Computed values

formula & case & theory & remark & zero-field surface-normal polarization of the local structure at mid-thickness (cubic fluorite taken as P = 0) [μC/cm²] & D (mid-film) [μC/cm²] & out-of-plane strain ε$_{zz}$ in the middle of the film (vs. bulk at the same in-plane lattice constants) [%] \\
\hline
orthorhombic (Pca2_1) Hf$_{0.5}$Zr$_{0.5}$O$_{2}$(001) ferroelectric capacitor with Ti-terminated TiN(111) electrodes at zero bias & 8 cation planes thick, ordered alloy, rock-salt TiN strained to fit the film, single domain, polarization counted from cubic fluorite, with Si in place of all the outermost cations at its top interface, polarized toward the top interface & r²SCAN+rVV10 & not checked against measurements; an interface reacted & 49.3 & 48.1 & 0.3 \\
orthorhombic (Pca2_1) Hf$_{0.5}$Zr$_{0.5}$O$_{2}$(001) ferroelectric capacitor with O-terminated RuO$_{2}$(100) electrodes at zero bias & 8 cation planes thick, ordered alloy, rutile RuO2 strained to fit the film, abrupt single-domain model, polarization counted from cubic fluorite, with 1 O removed for each outermost cation at its top interface, polarized toward the top interface & r²SCAN+rVV10 & not checked against measurements; an electrode reconstructed & 42.2 & 39.1 & 0.0 \\